Simulation summary

With r2SCAN, we obtain for Mn3Am2Sb4S12 [C2/m, monoclinic] a DOS-weighted average of E − E_F over occupied Sb 5s states of -8.57 eV, a 5p orbital population per Sb atom (occupied states) of 2.3, a 3p orbital population per S atom (occupied states) of 4.7 and a DOS-weighted average of E − E_F over occupied S 3p states of -3.24 eV.
With r2SCAN, we obtain for La5Y3 [Pmmm, orthorhombic] a C11 of 39.0 GPa, a C12 of 19.2 GPa, a C13 of 21.9 GPa, a C22 of 43.0 GPa, a C23 of 19.7 GPa and a C33 of 45.1 GPa.
With r²SCAN + SOC, we obtain for C10H15N3O2 [P2/c, monoclinic] a SOC-induced valence-band spin splitting of 0.00 meV, a valence-band spin-splitting coefficient α of 0.00 eV Å, a SOC-induced conduction-band spin splitting of 0.00 meV and a spin-splitting coefficient α_CB of 0.00 eV Å.
Calculations on Sc(OH)I2·5H2O [P-1, triclinic] with r²SCAN+rVV10 yield a computed minimum direct energy gap of 3.95 eV and a computed energy gap including spin-orbit interaction of 3.80 eV.
Calculations on CeRhSb [Pnma, orthorhombic] with r2SCAN yield a real permittivity ε′ at 633 nm of 6.2 and an imaginary part of the dielectric function at 633 nm of 17.
Calculations on LaFeRhGe2 [I-4m2] with r2SCAN yield a shortest Fe–Ge bond length of 2.47 angstrom, a shortest Rh–Ge bond length of 2.47 angstrom and a shortest La–Ge bond length of 3.25 angstrom.
With HSE06, we obtain for PdSb2O6 [P42/mnm, tetragonal] a computed minimum direct energy gap of 1.20 eV.
Calculations on Zr3PtAl3Si2 [P-62m, hexagonal] with r2SCAN yield a 4d orbital population per Zr atom (occupied states) of 3.2, a DOS-weighted average of E − E_F over occupied Zr 4d states of -2.45 eV, a 5d orbital population per Pt atom (occupied states) of 9.0, a DOS-weighted average of E − E_F over occupied Pt 5d states of -4.84 eV, a 3p orbital population per Al atom (occupied states) of 2.2 and a DOS-weighted average of E − E_F over occupied Al 3p states of -4.15 eV.